Calculated properties

Calculations on BaAgPO4 in P-42c with LDA (remark: doubtful: it includes the strain energy of another functional's geometry) yield an energy relative to the I-4 order of 70.98 meV/atom. With mBEEF, we obtain for Sr2AuSn in Amm2 an energy of formation of -0.74 eV per atom. With BEEF-vdW, we obtain for Sn2Ge2Si3 in R3m (under biaxial strain of -0.8% in the (0001) plane) an energy relative to the unstrained cell of 1.536 meV/atom and a mean in-plane stress, positive in tension of -1.127 GPa. With HSE06, we obtain for ditantalum silicide (Ta2Si) in I4/mcm (under uniaxial strain of -1.6% in the [100] direction) a density of states within about 0.2 eV of the Fermi level of 0.378 states/eV per atom, an energy relative to the unstrained cell of 3.391 meV/atom and a uniaxial stress, positive in tension of -4.051 GPa. Calculations on AgCu in P4/mmm with r2SCAN yield a density of states within about 0.2 eV of the Fermi level of 0.280 states/eV per atom, a mean Fermi velocity of 10.41 10⁵ m/s, a shear modulus (Hill average) of 38.21 GPa, a Young's modulus (Hill average) of 104.1 GPa, an elastic constant C11 of 192.1 GPa and an elastic constant C12 of 80.10 GPa. With PET-OMAD-S (machine-learned potential), we obtain for Na2MgZrSeS3 in Pm a volume of 20.5 Å³ per atom. Calculations on LiAgAl2Sn2Se8 in Imm2 (+1.5% strain along the [001] axis, no transverse cell relaxation) with PET-OMat-S (machine-learned potential) yield an energy relative to the unstrained cell of 1.053 meV/atom and a uniaxial stress, positive in tension of 0.914 GPa. With MACE-MPA-0 (machine-learned potential), we obtain for SrAuO2 in Cmmm an energy of formation of -1.58 eV per atom. With optB88-vdW, we obtain for Ca2Rh in I4/mmm (remark: doubtful) a mean Fermi velocity of 5.477 10⁵ m/s. With PBEsol, we obtain for SrSn3Ti4O12 in Amm2 (-1.5% uniaxial strain along [010], other dimensions held) (remark: doubtful) a hole mass (harmonic mean over directions) of 0.716 m_e. With AM05, we obtain for wolframite-type manganese(II) molybdate (keeping the MgMoO4 lattice) a largest spin moment on one atom of 4.186 μB. Calculations on CuAs2O6 in P-1 with WC (remark: doubtful) yield a mean electron mass of 4.64 electron masses. Calculations on 4H-stannic sulfide in P6_3mc (+2% strain along the [11-20] axis, no transverse cell relaxation) with HSE06+D3 yield a calculated smallest direct gap of 2.525 eV, a median energy of the optical transitions of 6.675 eV, an energy relative to the unstrained cell of 3.529 meV/atom and a uniaxial stress, positive in tension of 2.438 GPa. Measurements on unstrained SnS2 (CdI2 type (C6), P-3m1) find a smallest direct gap of 2.88 eV (direct transition, optical absorption). With r2SCAN, we obtain for Ni6BBi2 in Fm-3m (under uniaxial strain of -0.5% in the [110] direction) a density of 11.06 g/cm³, a mean distance to the nearest neighbour of 2.142 Å, a shortest distance from B to its first shell of neighbours of 1.972 Å, a longest distance from B to its first shell of neighbours of 1.973 Å and a mean transverse strain of 0.228 %. With HSE06, we obtain for Li2AgAsI6 in R-3 (pressurized to 2 GPa) a volume of 29.5 Å³ per atom. Calculations on Sc4AgNi2Zn in R-3m with PET-OMat-S (machine-learned potential) yield an energy of formation of -0.38 eV per atom. Calculations on SrAl2ZrO6 in R32 with PBE0@PBE yield a calculated smallest direct gap of 6.123 eV. Calculations on SrVSbO6 in P-1 (P-1 atomic arrangement with 33% mixed pairs) with SCAN+rVV10 (remark: doubtful: it includes the strain energy of another functional's geometry) yield an energy of formation of -2.47 eV per atom. With PBEsol, we obtain for NaGeP in P6_3mc a volume of 21.4 Å³ per atom. Calculations on SrAlB2O6 in R-3 (pressurized to 4 GPa) with PBEsol yield a density of states within about 0.2 eV of the Fermi level of 0.927 states/eV per atom. With r2SCAN, we obtain for LiGaGeSe4 in I-4 a calculated band gap of 2.20 eV. With mBEEF, we obtain for CrAg3Te4 in P-43m a net moment of 0.14 μB per atom. Calculations on Mg6S5Te in R3 with PBEsol yield a hole mass (harmonic mean over directions) of 0.847 m_e. With WC, we obtain for MnMo7 in P4/mmm a calculated band gap of 0.00 eV.